Computed values

V14WRu (Cmmm) / r2SCAN / volume 13 Å³ per atom
La8Ge5S (I-4) / r2SCAN / volume 29 Å³ per atom
Mg6Ni2Rh (Immm, No. 71) / r2SCAN / volume 17 Å³ per atom
AgIrBr6 (C2/m, No. 12) / r2SCAN+rVV10 / volume 30 Å³ per atom
Zr4InGaC2 (P-6m2, No. 187) / r2SCAN / volume 18 Å³ per atom
ReGa4 (Im-3m, No. 229) / r2SCAN / volume 19 Å³ per atom
Fe2PdP (Cmcm) / r2SCAN / volume 13 Å³ per atom
Sr2CoCuN (P4/mmm, No. 123) / r2SCAN / volume 20 Å³ per atom
K3NaNp2S6 (C2/m, No. 12) / r2SCAN+rVV10 / volume 26 Å³ per atom
Ni2RhTe2 (P21/m, No. 11) / r2SCAN / volume 18 Å³ per atom
SrNiPaS3 (Cmcm, No. 63) / r2SCAN / volume 21 Å³ per atom
C16H8S3 (Pmn21, No. 31) / r2SCAN+rVV10 / volume 11 Å³ per atom
CsRb2RuCl6 (R-3m, No. 166) / r2SCAN+rVV10 / volume 35 Å³ per atom
Rh2FeIn (P4/mmm, No. 123) / r2SCAN / volume 15 Å³ per atom
Ca3Zn8 (Immm) / r2SCAN / volume 20 Å³ per atom
Sr3Cu2Ge4 (C2/m, No. 12) / r2SCAN / volume 24 Å³ per atom
K2(N3)I (P4/mbm, No. 127) / r2SCAN / volume 24 Å³ per atom
Zr6GaSn2 (P-62m, No. 189) / r2SCAN / volume 22 Å³ per atom
HfCrSi (Pnma, No. 62) / r2SCAN / volume 16 Å³ per atom
Rb2Po5 (C2/m, No. 12) / r2SCAN+rVV10 / volume 42 Å³ per atom
Fe5Zn (Cmmm, No. 65) / r2SCAN / volume 12 Å³ per atom
Sr3Pd4Sn7 (C2/m, No. 12) / r2SCAN / volume 24 Å³ per atom
Y3RhO (Cmcm, No. 63) / r2SCAN / volume 20 Å³ per atom
Ti6PtAs2 (P-62m, No. 189) / r2SCAN / volume 16 Å³ per atom